Calculated properties

[r2SCAN meta-GGA] Co3CuS8Sn2 in #44, 600 K (remark: metallic, and in good metals electrons carry most of the heat; the lattice part leaves out scattering by electrons, so may be too high): lattice thermal conductivity along the a axis = 3.3 W/(m·K), κ_lat (b axis) = 3.4 W/(m·K), phonon thermal conductivity parallel to c = 3.5 W/(m·K)